DFT results

| compound | system | method | remark | reacting Si-N distance at the transition state [angstrom] | reacting Hf-O distance at the transition state [angstrom] | reacting Si-O distance at the transition state [angstrom] | reacting Hf-N distance at the transition state [angstrom] |
|---|---|---|---|---|---|---|---|
| amorphous SiO2 with 4.1 OH per nm² | reaction O-[C4H12NSi]* + HfCp(NMe2)3 → O-Hf(C5H5)(NMe2)2* + [C4H12NSi]NMe2 (HfCp(NMe2)3 = (cyclopentadienyl)tris(dimethylamido)hafnium) at a full inhibitor layer of bis(dimethylamino)dimethylsilane (bound by SiMe2(NMe2)2 + H* → SiC4H12N* + C2H7N; 2.1 per nm²), less one molecule per cell,, 1.45 nm² cell | r²SCAN+rVV10 | one patch of a glass that a learned potential made; the reference layer relaxed to a lower form; the slab has a lower form | 2.28 | 3.23 | 1.77 | 2.24 |